DFT results

1. tetragonal Sc2Rh3Au3 in P4mm: r²SCAN magnetic moment per atom 0.00 Bohr magnetons per atom
2. orthorhombic CaCuIn4 in Cmcm: r²SCAN magnetic moment per atom 0.00 Bohr magnetons per atom
3. CaMg2P2 in P-3m1: HSE06 magnetic moment per atom 0.00 Bohr magnetons per atom
4. monoclinic CaGd2Te4 in P2/m: r2SCAN+rVV10 (remark: the magnetic order is undecided) magnetic moment per atom 0.00 Bohr magnetons per atom